Computed values

According to MS2, GeSc2S4 in Cccm, No. 66 (remark: doubtful: it includes the strain energy of another functional's geometry) has a total energy with respect to the I-4m2-ordered phase of 14.38 meV/atom.